Simulation summary

PBEsol+D3(BJ) gives Ba2OP2Sr2 in No. 139 a lowest q = 0 optical phonon frequency ν_opt (minus sign if imaginary) of 45.91 cm⁻¹.

SevenNet-0 (machine-learned potential) predicts that MgTi2W in No. 123 (remark: doubtful: it relaxed to a cell whose proportions differ from the given one's by over 8%) has a lowest q = 0 optical phonon frequency ν_opt (minus sign if imaginary) of 79.14 cm⁻¹.

MACE-MPA-0 (machine-learned potential) gives Ba2O6YZr in No. 12 (+2.4% biaxial strain in the (001) plane, other dimensions held) a lowest q = 0 optical phonon frequency ν_opt (minus sign if imaginary) of 39.27 cm⁻¹.

r²SCAN predicts that Si2TiW2Zr in No. 99 has a lowest q = 0 optical phonon frequency ν_opt (minus sign if imaginary) of 127.1 cm⁻¹.

HSE predicts that O3PbW in No. 221 has a lowest q = 0 optical phonon frequency ν_opt (minus sign if imaginary) of 52.28 cm⁻¹.

GGA-PBEsol predicts that Cd3Mg2SSe4 in No. 160 (+1.5% biaxial strain in the (0001) plane) has a lowest q = 0 optical phonon frequency ν_opt (minus sign if imaginary) of 25.66 cm⁻¹.

r²SCAN predicts that Pd3Sn in Pmmn has a lowest q = 0 optical phonon frequency ν_opt (minus sign if imaginary) of 63.52 cm⁻¹.

r²SCAN predicts that RbCsZn2P2 in P-3m1 has a lowest q = 0 optical phonon frequency ν_opt (minus sign if imaginary) of 47.85 cm⁻¹.

rVV10 gives HfPtSSe3 in P3m1 (+1.5% biaxial strain in the (0001) plane) a lowest q = 0 optical phonon frequency ν_opt (minus sign if imaginary) of 23.79 cm⁻¹.

rVV10 predicts that 2H-SnS2 in P-3m1 (+2.25% shear strain between [0001] and [11-20]) has a lowest q = 0 optical phonon frequency ν_opt (minus sign if imaginary) of 180.3 cm⁻¹.

r²SCAN predicts that BaO9Sn2Sr2Zr in No. 156 has a lowest q = 0 optical phonon frequency ν_opt (minus sign if imaginary) of -104.1 cm⁻¹.

r²SCAN predicts that BaCuInSi2 in No. 119 has a lowest q = 0 optical phonon frequency ν_opt (minus sign if imaginary) of 39.62 cm⁻¹.